First-principles data

When the FeB-type YPt(1 0 0) surface [Pnma] is calculated with r2SCAN+rVV10, the work function is 2.59 eV.
We ran r2SCAN+rVV10 on the CaTh₄Co₄(0 0 1) surface [Pmmn] (spin-paired calculation) and found that its work function is 2.79 eV.
We ran PBE on the rock-salt HgTe(1 0 0) surface and found that its work function is 4.84 eV. In experiments on HgTe (F-43m), the work function is 5.9 eV.
When the La₃Ni₄Si₄(0 0 1) surface [I4/mmm] (spin-paired calculation) is calculated with r2SCAN+rVV10, the work function is 2.54 eV.
We ran PBE on the B2 CoBe(1 1 0) surface and found that its work function is 4.96 eV.
When the (001) surface of La2NiSb [Pnma] is calculated with r2SCAN, the work function is 2.79 eV.
When the TaTc(2 1 1) surface [Pm-3m] is calculated with r2SCAN+rVV10, the work function is 4.00 eV.
When the (0001) surface of KZnP [P63/mmc] is calculated with r2SCAN+rVV10, the work function is 1.35 eV.